DFT results

| Formula | Space group | Case | Theory | Result |
|---|---|---|---|---|
| NiWO4 | P2/c | (010) surface | the study of adsorption in HSE06+D4 (starting from r2SCAN's structures) | E_ads of CO (HSE06+D4) -0.60 eV; E_ads of H₂O (HSE06+D4) -0.98 eV; E_ads(CO) − E_ads(H₂O) (HSE06+D4) 0.39 eV |
| triclinic BiZr₂NbO₈ | P-1, No. 2 | (01-1) surface plane, slab: large | the study of adsorption in HSE06+D4 (starting from r2SCAN+rVV10's structures) | E_ads of CO (HSE06+D4) -0.37 eV |
| rock-salt ZrB | Fm-3m | (100) surface | the study of adsorption in HSE06+D4 (starting from r2SCAN's structures) | E_ads of CO (HSE06+D4) -2.935 eV |
| triclinic CuC₃H₆S₃I | P-1, No. 2 | (1-11) surface plane | the study of adsorption in HSE06+D4 (starting from r2SCAN+rVV10's structures) | E_ads of CO (HSE06+D4) -0.53 eV |
| Mg3HgTe4 | I-42m | (102) surface, slab: large | the study of adsorption in HSE06+D4 (starting from r2SCAN+rVV10's structures) | E_ads of CO (HSE06+D4) -0.52 eV |
| hexagonal Sc₄InN₃ | P6₃/mmc, No. 194 | (0001) surface plane | the study of adsorption in HSE06+D4 (starting from r2SCAN's structures) | E_ads of CO (HSE06+D4) -3.17 eV |
| orthorhombic Zr₃PtC | Cmcm, No. 63 | (011) surface plane | the study of adsorption in HSE06+D4 (starting from r2SCAN+rVV10's structures) | E_ads of CO (HSE06+D4) -3.11 eV |
| tetragonal Ba₈As₅Cl | I-4, No. 82 | (100) surface plane | the study of adsorption in HSE06+D4 (starting from r2SCAN+rVV10's structures) | E_ads of CO (HSE06+D4) -0.75 eV |
| tetragonal BaNb₄O₆ | P4/mmm, No. 123 | (001) surface plane | the study of adsorption in HSE06+D4 (starting from r2SCAN's structures) | E_ads of CO (HSE06+D4) -0.96 eV |
| YInTe3 | C2/m | (100) surface, slab: large | the study of adsorption in HSE06+D4 (starting from r2SCAN+rVV10's structures) | E_ads of CO (HSE06+D4) -0.65 eV |
| orthorhombic Gd₃FeO₆ | Cmc2₁, No. 36 | (110) surface plane | the study of adsorption in HSE06+D4 (starting from r2SCAN's structures) | E_ads of CO (HSE06+D4) -0.33 eV |
| monoclinic NaSnF₅ | C2/c, No. 15 | (100) surface plane | the study of adsorption in HSE06+D4 (starting from r2SCAN's structures) | E_ads of CO (HSE06+D4) -0.286 eV |